Computed values

## amorphous HfO2 with 6.7 OH per nm², reaction O-H* + Hf(NEtMe)4 → O-Hf(NEtMe)3* + HNEtMe (Hf(NEtMe)4 = tetrakis(ethylmethylamido)hafnium) at a full inhibitor layer of aniline (bound by aniline + OH* → C6H6N* + H2O; 4.2 per nm²), less one molecule per cell,, 1.19 nm² cell, gas at 10 Pa
transition-state theory on optB88-vdW//r²SCAN+rVV10 results
remark: not checked against measurements; a surface atom is drawn up, over an unknown barrier; an unconfirmed saddle; crowded by its periodic images; one patch of a glass that a learned potential made; with estimated vibrations
log10 of the net rate per site in s⁻¹, ignoring competing reactions (150 °C): -2.2
log10 of the net rate per site in s⁻¹, ignoring competing reactions (250 °C): -2.0
log10 of the net rate per site in s⁻¹, ignoring competing reactions (350 °C): -2.2

## pristine Cu(111), reaction [C7H7N]H* + Ru(EtCp)2 → [C7H7N]Ru(EtCp)* + EtCpH (Ru(EtCp)2 = bis(ethylcyclopentadienyl)ruthenium) at a full inhibitor layer of p-toluidine (bound by toluidine → C7H8N* + ½ H2; 4.0 per nm²), less one molecule per cell,, 1.48 nm² slab cell, gas phase at 10 Pa
transition-state theory on rev-vdW-DF2//r²SCAN+rVV10 results
remark: not checked against measurements; a lower path may exist; a spectator ligand has slipped on or left its metal; with estimated vibrations
log10 of the net rate per site in s⁻¹, ignoring competing reactions (150 °C): -19.9
log10 of the net rate per site in s⁻¹, ignoring competing reactions (250 °C): -16.2
log10 of the net rate per site in s⁻¹, ignoring competing reactions (350 °C): -13.6

## 4H-SiC(0001), with one H on each top Si atom, reaction RuO4 → RuO3(H)* + O(H)* (in which its Ru-O bond parts, with what it took from the surface in brackets), 0.98 nm² cell, gas at 10 Pa
transition-state theory on optB88-vdW//r²SCAN+rVV10 results
remark: r2SCAN+rVV10 missed its lab check on sticking probabilities; a structure isn't fully relaxed; on the hexagonally stacked one of this polytype's two terraces
log10 of the net rate per site in s⁻¹, ignoring competing reactions (150 °C): -8.5
log10 of the net rate per site in s⁻¹, ignoring competing reactions (250 °C): -4.6
log10 of the net rate per site in s⁻¹, ignoring competing reactions (350 °C): -1.9
log10 of the net rate per site in s⁻¹, ignoring competing reactions (450 °C): -0.3

## monoclinic ZrO2(-111), hydroxylated (4.5 bridging OH per nm²), reaction [C4H10O3P]H* + Hf(NMe2)4 → [C4H10O3P]Hf(NMe2)3* + HNMe2 (Hf(NMe2)4 = tetrakis(dimethylamido)hafnium) at a full inhibitor layer of butylphosphonic acid (bound by BuPO3H2 + OH* → PC4H10O3* + H2O; 4.5 per nm²), less one molecule per cell,, 1.33 nm² slab cell, gas phase at 10 Pa
transition-state theory on HSE06-D3(BJ)//r²SCAN+rVV10 results
remark: not checked against measurements; a chelated product may be lower; the reference layer relaxed to a lower form; the top may be a constrained point on the way into the layer; with estimated vibrations
log10 of the net rate per site in s⁻¹, ignoring competing reactions (150 °C): 3.1
log10 of the net rate per site in s⁻¹, ignoring competing reactions (250 °C): 1.7
log10 of the net rate per site in s⁻¹, ignoring competing reactions (350 °C): 0.8

## amorphous Al2O3 with 7.2 OH per nm², carrying the product of O-H* + RuCp2 → O-Ru(C5H5)* + CpH, reaction Ru(C5H5)* + H2 → RuH* + CpH, 1.11 nm² cell, gas at 10 Pa
transition-state theory on ωB97M-V//r²SCAN+rVV10 results
remark: not checked against measurements; a bond of the adsorbed molecule is much longer than in the gas; a lower path may exist; one patch of a glass that a learned potential made; the product can fall back, so it assumes a further step that takes 1 s; the slab has a lower form; with estimated vibrations
log10 of the net rate per site in s⁻¹, ignoring competing reactions (150 °C): -18.1
log10 of the net rate per site in s⁻¹, ignoring competing reactions (250 °C): -16.8
log10 of the net rate per site in s⁻¹, ignoring competing reactions (350 °C): -16.0
log10 of the net rate per site in s⁻¹, ignoring competing reactions (450 °C): -15.4

## bare Ru(0001), reaction NiCp2 → C10H9Ni* + H* (by C-H scission; NiCp2 = bis(cyclopentadienyl)nickel) at a full inhibitor layer of aniline (bound by aniline → C6H6N* + ½ H2; 1.9 per nm²), less one molecule per cell,, 1.57 nm² cell, gas at 10 Pa
transition-state theory on optB88-vdW//r²SCAN+rVV10 results
remark: not checked against measurements; a higher saddle may lie on the way; assumes that the H is carried off; with estimated vibrations
log10 of the net rate per site in s⁻¹, ignoring competing reactions (150 °C): 4.3
log10 of the net rate per site in s⁻¹, ignoring competing reactions (250 °C): 4.2
log10 of the net rate per site in s⁻¹, ignoring competing reactions (350 °C): 4.2

## clean TiN(100) surface, reaction Co(CO)3(NO) → Co(CO)3* + NO*, 1.16 nm² slab cell, gas phase at 10 Pa
transition-state theory on optB88-vdW//r²SCAN+rVV10 results
remark: r2SCAN+rVV10 missed its lab check on sticking probabilities; its electronic state is in doubt; the adsorbed molecule has a nearly broken bond; the product can fall back, so it assumes a further step that takes 1 s; the saddle may be that of another motion; with estimated vibrations
log10 of the net rate per site in s⁻¹, ignoring competing reactions (150 °C): 0.4
log10 of the net rate per site in s⁻¹, ignoring competing reactions (250 °C): 2.9
log10 of the net rate per site in s⁻¹, ignoring competing reactions (350 °C): 3.4
log10 of the net rate per site in s⁻¹, ignoring competing reactions (450 °C): 2.4

## β-Si3N4(0001) terminated with 6.0 Cl/nm² and 6.0 NH/nm², reaction HfCl4 → HfCl4 (which only trades Cl with the surface, and is left with no bond to it), 1.50 nm² slab cell, gas phase at 10 Pa
transition-state theory on r²SCAN+rVV10 results
remark: this method missed its lab check on sticking probabilities; a product has no bond to the surface, and might desorb; the product can fall back, so it assumes a further step that takes 1 s
log10 of the net rate per site in s⁻¹, ignoring competing reactions (150 °C): -17.1
log10 of the net rate per site in s⁻¹, ignoring competing reactions (250 °C): -14.0
log10 of the net rate per site in s⁻¹, ignoring competing reactions (350 °C): -11.8
log10 of the net rate per site in s⁻¹, ignoring competing reactions (450 °C): -10.7

## SiO2(101) in the α-cristobalite phase functionalized with Si-H groups at 4.9 nm⁻², reaction Si-H* + Ru(PhEt)(Et-chd) → Si-Ru(PhEt)(Et-chd·H)* (Ru(PhEt)(Et-chd) = (1-ethyl-1,4-cyclohexadiene)(ethylbenzene)ruthenium), 1.63 nm² slab cell, gas phase at 10 Pa
transition-state theory on r²SCAN+rVV10 results
remark: this method missed its lab check on sticking probabilities; a lower path may exist; the product can fall back, so it assumes a further step that takes 1 s; with estimated vibrations
log10 of the net rate per site in s⁻¹, ignoring competing reactions (150 °C): -12.8
log10 of the net rate per site in s⁻¹, ignoring competing reactions (250 °C): -10.5
log10 of the net rate per site in s⁻¹, ignoring competing reactions (350 °C): -9.8
log10 of the net rate per site in s⁻¹, ignoring competing reactions (450 °C): -10.2

## bare W(110), reaction Hf(NMe2)4 → C8H23HfN4* + H* (by C-H scission; Hf(NMe2)4 = tetrakis(dimethylamido)hafnium) at a full inhibitor layer of FC6H4NH2 (bound by FC6H4NH2 → C6H5NF* + ½ H2; 2.7 per nm²), 1.48 nm² cell, gas at 10 Pa
transition-state theory on rev-vdW-DF2//r²SCAN+rVV10 results
remark: not checked against measurements; a product has no bond to the surface, and might desorb; other bonds change too; with estimated vibrations
log10 of the net rate per site in s⁻¹, ignoring competing reactions (150 °C): 4.1
log10 of the net rate per site in s⁻¹, ignoring competing reactions (250 °C): 4.1
log10 of the net rate per site in s⁻¹, ignoring competing reactions (350 °C): 3.9

## Cl/Si0.5Ge0.5(100)-(2×1) (two Cl per dimer, one on each atom), reaction Cl* + Si3H8 → H* + SiH(SiH3)2Cl, 1.22 nm² slab cell, gas phase at 10 Pa
transition-state theory on r²SCAN+rVV10 results
remark: this method missed its lab check on sticking probabilities; one random arrangement of the alloy
log10 of the net rate per site in s⁻¹, ignoring competing reactions (150 °C): -15.2
log10 of the net rate per site in s⁻¹, ignoring competing reactions (250 °C): -12.5
log10 of the net rate per site in s⁻¹, ignoring competing reactions (350 °C): -10.7
log10 of the net rate per site in s⁻¹, ignoring competing reactions (450 °C): -9.3

## amorphous WO3 with 4.1 OH/nm² (model of the native oxide on W), reaction O-H* + Ru(EtCp)(NC4H4) → O-Ru(NC4H4)* + EtCpH (Ru(EtCp)(NC4H4) = (ethylcyclopentadienyl)(pyrrolyl)ruthenium), 1.46 nm² slab cell, gas phase at 10 Pa
transition-state theory on HSE06-D3(BJ)//r²SCAN+rVV10 results
remark: r2SCAN+rVV10 missed its lab check on sticking probabilities; a lower path may exist; one patch of a glass that a learned potential made
log10 of the net rate per site in s⁻¹, ignoring competing reactions (150 °C): -11.5
log10 of the net rate per site in s⁻¹, ignoring competing reactions (250 °C): -6.3
log10 of the net rate per site in s⁻¹, ignoring competing reactions (350 °C): -4.5
log10 of the net rate per site in s⁻¹, ignoring competing reactions (450 °C): -3.4

## Si(100)-(2×1), with one H on each dimer atom, reaction Ru(acac)2(CO)2 → Ru(acac)(CO)2* + acac* (opening one of the surface's Si-Si bonds; Ru(acac)2(CO)2 = bis(acetylacetonato)dicarbonylruthenium), 2.36 nm² cell, gas at 10 Pa
transition-state theory on HSE06-D3(BJ)//r²SCAN+rVV10 results
remark: r2SCAN+rVV10 missed its lab check on sticking probabilities; a higher saddle may lie on the way; a lower path may exist; other bonds change too; the product can fall back, so it assumes a further step that takes 1 s; the saddle may be that of another motion; with estimated vibrations
log10 of the net rate per site in s⁻¹, ignoring competing reactions (150 °C): -16.8
log10 of the net rate per site in s⁻¹, ignoring competing reactions (250 °C): -16.5
log10 of the net rate per site in s⁻¹, ignoring competing reactions (350 °C): -16.2
log10 of the net rate per site in s⁻¹, ignoring competing reactions (450 °C): -16.0

## amorphous MoO3 with 4.1 OH per nm² (a model of molybdenum's native oxide), carrying the product of Ru(chd)(CO)3 → Ru(chd)(CO)2* + CO, reaction Ru(chd)(CO)2* + H2 → RuH(CO)2(chd·H)*, 1.46 nm² cell, gas at 10 Pa
transition-state theory on rev-vdW-DF2//r²SCAN+rVV10 results
remark: not checked against measurements; its electronic state is in doubt; one patch of a glass that a learned potential made; the precursor's own reaction is doubtful; the product can fall back, so it assumes a further step that takes 1 s; with estimated vibrations
log10 of the net rate per site in s⁻¹, ignoring competing reactions (150 °C): -8.7
log10 of the net rate per site in s⁻¹, ignoring competing reactions (250 °C): -9.0
log10 of the net rate per site in s⁻¹, ignoring competing reactions (350 °C): -9.3
log10 of the net rate per site in s⁻¹, ignoring competing reactions (450 °C): -9.4

## amorphous Ta2O5 with 4.7 OH·nm⁻² following the surface reaction O-H* + Ru(cymene)(chd) → O-Ru(cymene)(chd·H)*, reaction Ru(cymene)(chd·H)* + H2 → RuH(cymene)* + chd·H2, 1.27 nm² slab cell, gas phase at 10 Pa
transition-state theory on r²SCAN+rVV10 results
remark: not checked against measurements; a higher saddle may lie on the way; a lower path may exist; one patch of a glass that a learned potential made; other bonds change too; the saddle may be that of another motion; the slab has a lower form
log10 of the net rate per site in s⁻¹, ignoring competing reactions (150 °C): -8.3
log10 of the net rate per site in s⁻¹, ignoring competing reactions (250 °C): -6.1
log10 of the net rate per site in s⁻¹, ignoring competing reactions (350 °C): -4.6
log10 of the net rate per site in s⁻¹, ignoring competing reactions (450 °C): -3.5

## amorphous Si2N2O with surface coverages of 1.7 nm⁻² for NH2, 3.4 nm⁻² for OH and 3.4 nm⁻² for NH, reaction N-H* + Ru(PhEt)(Et-chd) → N-Ru(Et-chd)(PhEt·H)* (Ru(PhEt)(Et-chd) = (1-ethyl-1,4-cyclohexadiene)(ethylbenzene)ruthenium), 1.18 nm² slab cell, gas phase at 10 Pa
transition-state theory on rev-vdW-DF2//r²SCAN+rVV10 results
remark: this method missed its lab check on sticking probabilities; a lower path may exist; crowded by its periodic images; its edge-sharing tetrahedra may be unusually reactive; one patch of a glass that a learned potential made; the product can fall back, so it assumes a further step that takes 1 s; the slab has a lower form; with estimated vibrations
log10 of the net rate per site in s⁻¹, ignoring competing reactions (150 °C): -23.5
log10 of the net rate per site in s⁻¹, ignoring competing reactions (250 °C): -22.1
log10 of the net rate per site in s⁻¹, ignoring competing reactions (350 °C): -21.2
log10 of the net rate per site in s⁻¹, ignoring competing reactions (450 °C): -20.5